Formula; Symmetry; Case; Functional; Remark; Result
Ba2AuO2Cl; R-3m; -; MACE-MPA-0 (machine-learned potential); without LO-TO splitting; top optical phonon 508 cm⁻¹
GaAl3B2Sb6; P3m1; -; PET-OMAD-S (machine-learned potential); -; lowest optical phonon at the zone centre (negative if imaginary) 31.10 cm⁻¹
tetragonal Rh2GaB2; I4/mmm, tetragonal; -; LDA; -; energy of formation -0.38 eV per atom
Ag2InGaS4; I-4; -; r2SCAN; -; volume 23.0 Å³ per atom
V3Ag; Cmmm; -; r2SCAN; -; "density 7.597 g/cm³; mean distance to the nearest neighbour 2.549 Å; lattice constant a 3.070 Å; lattice constant b 4.268 Å; lattice constant c 8.697 Å; mean distance from the Ag site to its 14 nearest neighbours 2.898 Å"
triclinic LiS8; P-1, triclinic; at 4.5 GPa; rVV10; -; "longest distance from S to its first shell of neighbours 1.925 Å; change in volume -11.91 %"
tetragonal TaPt8; I4/mmm, tetragonal; -; WC; -; density of states within about 0.2 eV of the Fermi level 0.874 states/eV per atom
In3AlPAs3; Cm; -; r2SCAN; -; "lattice constant a 13.95 Å; lattice constant b 4.205 Å; lattice constant c 7.277 Å; density 4.955 g/cm³; mean distance to the nearest neighbour 2.516 Å; β of the conventional cell 99.87 °"
CoCu2In2; P3m1; -; PBEsol+DMFT; -; "largest lasting moment of a d shell in the paramagnet 0.469 μB; largest instantaneous moment of a d shell 1.441 μB; mass enhancement of the quasiparticles 1.528"
tetragonal LaCo2Ga2B; P4/mmm, tetragonal; -; r2SCAN; -; energy of formation -0.44 eV per atom
tetragonal ordered Mg0.2Hg0.8Se0.8Te0.2; I-4m2, tetragonal; +2.4% biaxial strain in the (001) plane; HISS+SOC; -; calculated band gap 0.43 eV
orthorhombic VSn; Cmmm, orthorhombic; -; r2SCAN+D3(BJ); -; density of states within about 0.4 eV of the Fermi level 0.688 states/eV per atom
tetragonal Pt3Zn; I4/mmm, tetragonal; on the lattice of Ir3Zn; r2SCAN+SOC; -; "density of states within about 0.2 eV of the Fermi level 0.873 states/eV per atom; mean Fermi velocity 2.536 10⁵ m/s"
tetragonal ZrTa3Si4Te4; I4mm, tetragonal; -1.2% biaxial strain in the (001) plane; r2SCAN+D3(BJ)-ATM+SOC; -; volume 21.1 Å³ per atom
rhombohedral SnBiTe3; R-3, rhombohedral; -; LDA; -; volume 33.8 Å³ per atom
rhombohedral Ge2Sc2S2Te3; R3m, rhombohedral; -; OFR2; -; mean electron mass 0.76 electron masses